DFT results

crystal	case	method	remark	kB T² d ln k/dT for the reaction from the adsorbed state at 250 °C [eV]	log10[k(250 °C)/s⁻¹] for the adsorbed precursor state reacting	log10 of the reactive sticking probability at 250 °C
amorphous SiO₂ with 4.1 OH/nm²	reaction Ru(tmm)(CO)3 → Ru(tmm)(CO)2* + CO (Ru(tmm)(CO)3 = tricarbonyl(trimethylenemethane)ruthenium) at a full inhibitor layer of (dimethylamino)trimethylsilane (bound by SiMe3(NMe2) + H* → SiC3H9* + C2H7N; 2.8 per nm²), in-plane cell area 1.45 nm², pressure of the gas 10 Pa	transition-state theory on optB88-vdW//r2SCAN+rVV10	not checked against measurements; from a constrained structure, not a true saddle; one patch of a glass that a learned potential made; the slab has a lower form; with estimated vibrations	3.30	-19.9	-31.6